DFT results

We ran TASK on hexagonal SiO₂ (silicon(IV) oxide) [#182] (remark: doubtful) and found that its direction-averaged hole mass mh (harmonic mean) is 1.667 m₀. When monoclinic lanthanum gold scandium oxide (LaAu₂ScO₄) [#12] is calculated with PBEsol (remark: doubtful), the direction-averaged hole mass mh (harmonic mean) is 0.858 m₀. We ran r2SCAN+D4 on monoclinic C₂₆H₁₆O₂ [#14] (under 1 GPa pressure) and found that its direction-averaged hole mass mh (harmonic mean) is 1.642 m₀. We ran r2SCAN+D3(BJ) on triclinic C₁₈H₁₆N₂O₄ [#2] (under 4.5 GPa pressure) (remark: doubtful) and found that its direction-averaged hole mass mh (harmonic mean) is 3.180 m₀. When Rb3TaS4 [I-43m] is calculated with rMGGAC, the direction-averaged hole mass mh (harmonic mean) is 1.812 m₀. We ran r2SCAN on monoclinic calcium chromium vanadium oxide (Ca₂CrVO₆) [#12] (in the unit cell of Ca₂CrTaO₆) (remark: doubtful) and found that its direction-averaged hole mass mh (harmonic mean) is 2.922 m₀. When orthorhombic C₃H₅N₃O₈ [#36] (biaxially strained by -1.5% in the (001) plane, cell otherwise fixed) is calculated with HSE06+D3(BJ) (remark: doubtful), the direction-averaged hole mass mh (harmonic mean) is 4.057 m₀. When Ba2H3Br [P-3m1] is calculated with vdW-DF3-opt1 (remark: doubtful), the direction-averaged hole mass mh (harmonic mean) is 0.358 m₀. When triclinic C₁₈H₁₂N₄ [#2] is calculated with r2SCAN+rVV10 (remark: doubtful), the direction-averaged hole mass mh (harmonic mean) is 0.914 m₀. We ran TASK on tetragonal sodium barium niobium oxide (Na₂BaNb₂O₇) [#139] and found that its direction-averaged hole mass mh (harmonic mean) is 1.992 m₀. When triclinic C₂₆H₁₈Se₂ [#2] (under 2 GPa pressure) is calculated with r2SCAN (remark: doubtful), the direction-averaged hole mass mh (harmonic mean) is 2.905 m₀. We ran vdW-DF-cx on orthorhombic Mg₄SSe₃ [#38] and found that its direction-averaged hole mass mh (harmonic mean) is 0.564 m₀. We ran r2SCAN on monoclinic cesium indium antimonide (Cs₂InSb) [#11] (+0.5% strain applied along the [010] axis) and found that its direction-averaged hole mass mh (harmonic mean) is 1.259 m₀, its strain-induced change in total energy is 0.105 meV/atom and its axial stress under uniaxial loading (tensile positive) is 0.134 GPa. When B2 strontium monoxide (under 15 GPa pressure) is calculated with rSCAN (remark: doubtful), the direction-averaged hole mass mh (harmonic mean) is 0.801 m₀. When unstrained Al2SiO5 (andalusite, Pnnm) is measured, the longitudinal speed of sound is 9.573 km/s (single crystal, Reuss average from single-crystal constants, Brillouin scattering). When unstrained Al2SiO5 (sillimanite, Pnma) is measured, the shear modulus is 91.5 GPa (single crystal, 298 K, isotropic average), the Young's modulus is 235.9 GPa and the Poisson's ratio is 0.2705 (single crystal, isotropic average). We ran PBEsol on orthorhombic Al₂SiO₅ [#63] (in the unit cell of Al₂TiO₅) and found that its direction-averaged hole mass mh (harmonic mean) is 1.979 m₀, its Voigt–Reuss–Hill shear modulus is 59.55 GPa, its Young's modulus (Voigt–Reuss–Hill average) is 158.1 GPa, its VRH Poisson's ratio is 0.327 and its longitudinal wave velocity of the polycrystalline aggregate is 8.369 km/s. We ran r2SCAN on perovskite potassium zinc trifluoride [#221] (ε_biax = +1.2% in the (110) plane) (remark: doubtful) and found that its direction-averaged hole mass mh (harmonic mean) is 1.175 m₀.